* rhombohedral Ba₃La₃LuO₉ (No. 146): r²SCAN formation enthalpy -3.37 eV per atom
* tetragonal Mn₃Fe₃PtCo (No. 99): PET-OMat-S (machine-learned potential) formation enthalpy -0.05 eV per atom
* MgIrRuNiC (Pmmm): PBEsol formation enthalpy -0.06 eV per atom
* rhombohedral Bi₂SbGaSe₆ (No. 160): rVV10 formation enthalpy -0.33 eV per atom
* hexagonal MnAl₅ (No. 189): SevenNet-0 (machine-learned potential) formation enthalpy -0.15 eV per atom
* Cd3HgS2Te2 (Pm): rSCAN (remark: doubtful: it includes the strain energy of another functional's geometry) formation enthalpy -0.51 eV per atom
* rhombohedral KSc₂NbO₆ (No. 146): LDA formation enthalpy -3.34 eV per atom
* orthorhombic Hf₃Ti₂In₃ (No. 71): MACE-MPA-0 (machine-learned potential) formation enthalpy -0.13 eV per atom